DFT results

r2SCAN+rVV10 gives the etch step (*N)2SiF2 + H(g) → (*N)SiHF2 + *N• (H• breaking the Si-N back bond, from the Si side; once the site has reacted with 1 HF; the site also has a dative bond to *NH2) on β-Si3N4(0001) terminated with 6.0 NH2/nm² and 6.0 NH/nm² (1.50 nm^2 surface supercell) (remark: not checked against measurements; other bonds change too) a reaction energy (from the separated reactants to the product, at the best site found) of 0.12 eV.

PBEsol on r2SCAN geometries gives Ta-site Ru in amorphous Ru50Ta50 (averaged over the different sites) (remark: not checked against measurements; a learned potential made the glass; only 2 sites gave a value; sites were chosen for an easy hop of the host's atom) a barrier to hop into a neighbouring Ta vacancy of 1.60 eV.

DD-PBE0 on HSE06 geometries gives a vacancy of Si in ZrSiO4 (I41/amd) (charge -3, spin 1/2, about Cs symmetry, nucleus: Zr with 8 O at 1.98 to 2.41 Å, 2.15 Å from the atom with the most spin) (remark: this charge is never the stable one; the isotropic part lacks core polarization) an axial ⁹¹Zr hyperfine coupling b (A∥ = a + 2b) of -1.92 MHz.

HSE06 gives ZrO2:(Y,F) in the polar Pca2₁ phase, 3.12% cation-site Y and 1.56% anion-site F (zero stress, single Zr31YO63F SQS, single domain, axis 1 ∥ long axis, axis 3 ∥ P (fluorite reference)) (remark: not checked against measurements) an elastic constant C11 of 347 GPa, an elastic constant C22 of 398 GPa, an elastic constant C33 of 392 GPa, an elastic constant C23 of 130 GPa, an elastic constant C13 of 100 GPa and an elastic constant C12 of 133 GPa.

HSE06 on r2SCAN geometries predicts that an O atom (bonded to 1 Ga and 3 Zn; 3.63 Å from the defect) at an O vacancy (charge +2; the missing O was bonded to 1 Ga and 2 Zn; nearest metals Zn at 2.2 Å, Ga at 2.3 Å, Zn at 2.5 Å, Zn at 3.1 Å and Ga at 3.7 Å) in amorphous InGaZnO4 of low density (5.53 g/cm³) (remark: such values missed their lab check; a learned potential made the glass) has a quadrupole coupling C_Q of ¹⁷O of 2.00 MHz.

B2GP-PLYP-D3(BJ)//ωB97X-D3(BJ) gives the WF4(SH) + F⁺ + 2e⁻ channel in the electron ionization of gas-phase WF5(SH) (remark: not checked against measurements) a thermochemical threshold energy at 0 K of 21.59 eV.

HSE06 predicts that a V_Sn center in rutile SnO2 (charge -1, spin 1/2, about C1 symmetry, nucleus: Sn with 6 O at 2.00 to 2.26 Å, 3.07 Å from the atom with the most spin) (remark: the state is in doubt; the isotropic part lacks core polarization) has a principal ¹¹⁹Sn hyperfine value (smallest in size) of 46.3 MHz, a principal ¹¹⁹Sn hyperfine value (middle in size) of 52.4 MHz and a principal ¹¹⁹Sn hyperfine value (largest in size) of 53.7 MHz.

r2SCAN+rVV10 gives a gain peak (mostly the Si-H stretch of SiH bonded to Ge and two Si) in the infrared difference spectrum (after less before, reacting groups only, field normal to the surface, 20 cm-1 line width) of the step H* + H* → H2(g) (with one atom from each of two neighbouring top atoms that aren't dimerised (SiH-H and GeH-H); each site atom also has an outer H) on H-covered Si(001)-2×1 (2.4 nm² cell) (remark: the product may have lower forms) a harmonic wavenumber of 2158 cm-1.

r2SCAN with HSE06 band edges + a hydrogenic model with r2SCAN's band mass gives an Y_Zn center in B4 ZnO (remark: the host's gap may be too narrow; this method missed its lab check) a transition level above valence band (+1/0) of 2.51 eV and a transition level below conduction band (+1/0) of 0.03 eV.

r2SCAN with HSE06 band edges predicts that Si on O's site in ferroelectric LiTaO3 (R3c) (remark: an unsure finite-size correction; such peaks were too low in GaN) has an emission peak if radiative (hole capture at charge +4) of 2.19 eV.

transition-state theory on r2SCAN+rVV10 gives tris(dimethylamino)(methyl)silane adsorbed on amorphous Al2O3 with 7.2 OH per nm² (1.11 nm² cell) (remark: not checked against measurements; one patch of a glass that a learned potential made; the slab has a lower form) a Arrhenius activation energy of molecular desorption (250 °C) of 1.02 eV, a log10 of the prefactor of molecular desorption in s⁻¹ (250 °C) of 21.5, a log10 of the rate constant of molecular desorption in s⁻¹ (150 °C) of 9.4 and a log10 of the rate constant of molecular desorption in s⁻¹ (250 °C) of 11.7.

ωB97M-V/SMD//B3LYP-D4 gives the first intermediate in the aqueous cleavage of the Si-Ge bond of Si(GeH3)(OH)2-GeH3 (a cluster model of SiGe) by F⁻ (3 further explicit waters, etchant at 1 mol/L, associative path; at this point: adduct) a Si-Ge Wiberg bond order (bond to the leaving group) of 0.74, an intrinsic atomic orbital charge on the central Si of 1.32 e, an intrinsic atomic orbital charge on the leaving Ge of 0.01 e and a Si-F Wiberg bond order (new bond) of 0.41.

HSE06 + one-dimensional multiphonon theory predicts that the (N_i + H_i) complex in monoclinic HfO2 (P2_1/c) (net magnetization 1 μB (q = +1), 0 μB (q = 0), metastable geometry for q = +1) (remark: one charge is never the lowest (negative U); the host also self-traps holes; such values missed their lab check badly, and real capture can be far faster) has a direct multiphonon capture cross-section at 300 K (hole capture at charge 0) of 4.2e-15 cm², a direct multiphonon capture cross-section at 150 K (hole capture at charge 0) of 6.6e-15 cm², a direct multiphonon capture cross-section at 450 K (hole capture at charge 0) of 3e-15 cm², a direct multiphonon capture coefficient at 300 K (hole capture at charge 0) of 2.8e-08 cm³/s and an activation energy of the capture cross-section near 300 K (hole capture at charge 0) of -0.02 eV.

transition-state theory on optB88-vdW//r2SCAN+rVV10 gives the reaction Hf(NMe2)4 → Hf(NMe2)3* + NMe2* (Hf(NMe2)4 = tetrakis(dimethylamido)hafnium) at a full inhibitor layer of CF3COOH (bound by CF3COOH → C2O2F3* + ½ H2; 6.1 per nm²) on Cu (111), bare (supercell area 1.48 nm², p_gas = 10 Pa) (remark: not checked against measurements; a lower path may exist; from a constrained structure, not a true saddle; the adsorbed precursor is ionized, so this holds only at about one per cell; the inhibitors move aside, over an unknown barrier; with estimated vibrations) a log10 of the rate constant of the reaction from the adsorbed state in s⁻¹ (250 °C) of -37.5.

HSE06 ΔSCF on r2SCAN geometries predicts that vanadium on the gallium site in β-Ga2O3 (C2/m) (charge +2, on the Ga site with 4 O at 1.84 to 1.87 Å, atom: O with 1 V at 1.73 Å and 1 Ga at 2.11 Å, 1.7 Å from the defect) (remark: such values missed their lab check) has a core-level O 1s binding-energy shift (relative to the same site in the perfect crystal) of 1.12 eV and a core-level O 1s binding-energy shift (relative to the mean over O's sites in the perfect crystal) of 1.22 eV.

BEEF-vdW on rescaled rev-vdW-DF2 geometries predicts that Si in place of one N atom in the top plane of the N-terminated ε-TaN(10-11) surface (structural relaxation displaces silicon from the site) (remark: the same calculation in rev-vdW-DF2 missed its lab check on pure metals; metastable, as the impurity lies lower away from the site) has a substitution energy (Si taken from solid Si, N returned to gaseous NH3 minus 3/2 H2) of 1.71 eV and a segregation energy (from the like site 4.8 Å deep, negative if this site is favored) of -3.60 eV.

HSE06-D3(BJ)//r2SCAN+rVV10 gives the reaction Ba* + 2 F* + 2 PEt3(g) → Ba vacancy + BaF2(PEt3)2(g) at a top Ba atom (originally bonded to 7 F) on BaF2(111) (1.48 nm² cell) (remark: not checked against measurements) an overall reaction energy per atom removed of 4.49 eV.

RPBE ΔSCF on r2SCAN+rVV10 geometries predicts that a C atom (bonded to 3 H and C; 4.3 Å above the adsorbate-free surface's top heavy atom) of intact adsorbed tBuCOOH on bare TiN(100) surface (areal coverage of 0.86 per square nanometer) (remark: not checked against measurements; at best metastable, as a reacted form is lower; the hole is probably overscreened in this small cell; a charge-transfer final state, so the main line may lie higher) has a core-level C 1s binding-energy shift (relative to C bonded to 3 H and C in gaseous tBuCOOH, after adding the adsorbate-free surface's work function) of -2.05 eV.

transition-state theory on optB88-vdW//r2SCAN+rVV10 (no better than guessing on published processes) predicts that the initial uptake of bis(cyclopentadienyl)ruthenium after the inhibitor 3-hexyne (100 Pa; a layer with a one-molecule gap in each cell wherever it stays) on bare (100)-oriented TiN relative to amorphous Si3N4 with surface group densities of 4.3 nm⁻² for NH2 and 4.3 nm⁻² for NH (precursor partial pressure 10 Pa) (remark: r2SCAN+rVV10 missed its lab check on sticking probabilities; first steps on ideal surfaces, not a film's selectivity; one patch of a glass that a learned potential made; the limits are for a further step that takes 1 s or no time; the slab has a lower form; this approach missed its lab check on selectivity; uptake on TiN(100) is rough) has a lower limit of log10 of the uptake rate on TiN(100) over that on Si3N4 (150 °C) of 10.7, a lower limit of log10 of the uptake rate on TiN(100) over that on Si3N4 (250 °C) of 8.8, a lower limit of log10 of the uptake rate on TiN(100) over that on Si3N4 (350 °C) of 7.6, a upper limit of log10 of the uptake rate on TiN(100) over that on Si3N4 (150 °C) of 13.4, a upper limit of log10 of the uptake rate on TiN(100) over that on Si3N4 (250 °C) of 11.0 and a upper limit of log10 of the uptake rate on TiN(100) over that on Si3N4 (350 °C) of 9.4.

rev-vdW-DF2 gives cyclo[CH2CH2CH2CH2CH2CH] adsorbed on Mo/Si-terminated tetragonal MoSi2(110) a net Bader charge on the adsorbate of -0.60 e, a work function change on adsorption (one adsorbate per 1.25 nm²) of -0.50 eV and a highest harmonic wavenumber of the adsorbate of 2970 cm-1.

r2SCAN+rVV10//rev-vdW-DF2 gives the reaction iPr-amd* → CH3CH(CH3)NC(CH2)NCH(CH3)CH3* + H* on Si-terminated CoSi2(111) (iPr-amd: N,N'-diisopropylacetamidinate) (remark: the same calculation in rev-vdW-DF2 missed its lab check) an activation barrier from the adsorbed reactant of 0.72 eV.

HSE06 (relaxed in HSE06) gives V_O defect in amorphous In-Ga-Zn oxide, In/Ga/Zn = 1/1/2 (162-atom supercell, sample 4, EF at the CBM, referenced to ½O2) (remark: a learned potential made the glass; not checked against measurements; corrected for the glass's own relaxation) a lowest formation energy plus long-range migration barrier (charge +2) of 3.65 eV.

r2SCAN-D4//ωB97X-D3(BJ) gives the gas-phase dissociative ionization e⁻ + SiMe2(iPr) → SiMe(iPr) + CH3⁺ + 2 e⁻ (remark: not checked against measurements) a thermochemical threshold energy at 0 K of 12.97 eV.

r2SCAN gives the (H_i + V_Si) complex in zircon-type HfSiO4 (charge -3, C1 but nearly Cs symmetry, local vibrational mode: the only one, mainly a stretch of O-H) an isotope shift of the harmonic wavenumber (D in place of the defect's H) of -931.3 cm-1, a harmonic H/D wavenumber ratio (D in place of the defect's H) of 1.373 and an isotope shift of the harmonic wavenumber (¹⁸O in place of ¹⁶O at an O 0.98 Å from the defect's H) of -11.3 cm-1.